Computed values

Calculations on VF4 (P21/c) (start: r²SCAN) with spin-polarised G₀W₀@r2SCAN yield a margin from the conduction edge up to the lowest empty d level by G0W0 from r2SCAN of 0.00 eV.

With spin-polarised G₀W₀@r2SCAN, we obtain for MnO2 (I4/m) (start: r²SCAN) a margin from the conduction edge up to the lowest empty d level by G0W0 from r2SCAN of 0.00 eV.

With spin-polarised G₀W₀@r2SCAN, we obtain for CrVO3 (R-3) (start: r²SCAN) a margin from the conduction edge up to the lowest empty d level by G0W0 from r2SCAN of 0.00 eV.

Calculations on BaNi2F6 (Fm-3m) (start: r²SCAN) with spin-polarised G₀W₀@r2SCAN yield a margin from the conduction edge up to the lowest empty d level by G0W0 from r2SCAN of 0.00 eV.

With spin-polarised G₀W₀@r2SCAN, we obtain for MnCrRh2O6 (P1) (start: r²SCAN) a margin from the conduction edge up to the lowest empty d level by G0W0 from r2SCAN of 0.00 eV.

Calculations on MnAs2O6 (P-31m) with spin-polarised G₀W₀@r2SCAN yield a margin from the conduction edge up to the lowest empty d level by G0W0 from r2SCAN of 2.05 eV.

With spin-polarised G₀W₀@r2SCAN, we obtain for ZnNiMnO4 (Imma) (start: r²SCAN) a margin from the conduction edge up to the lowest empty d level by G0W0 from r2SCAN of 0.00 eV.

With spin-polarised G₀W₀@r2SCAN, we obtain for CrO(OH) (Pmn21) a margin from the conduction edge up to the lowest empty d level by G0W0 from r2SCAN of 0.00 eV.

Calculations on alpha-Cr2O3 with spin-polarised G₀W₀@r2SCAN yield a margin from the conduction edge up to the lowest empty d level by G0W0 from r2SCAN of 0.00 eV.

With spin-polarised G₀W₀@r2SCAN, we obtain for rhombohedral perovskite LaCuO3 (start: r²SCAN) a margin from the conduction edge up to the lowest empty d level by G0W0 from r2SCAN of 0.00 eV.

Calculations on KZnCrO3 (R3m) (start: r²SCAN) with spin-polarised G₀W₀@r2SCAN yield a margin from the conduction edge up to the lowest empty d level by G0W0 from r2SCAN of 0.35 eV.

Calculations on TiVMo2O6 (R3) (start: r²SCAN) with spin-polarised G₀W₀@r2SCAN yield a margin from the conduction edge up to the lowest empty d level by G0W0 from r2SCAN of 0.00 eV.

With spin-polarised G₀W₀@r2SCAN, we obtain for BaMn(TeO3)2 (R-3) (start: r²SCAN) a margin from the conduction edge up to the lowest empty d level by G0W0 from r2SCAN of 1.50 eV.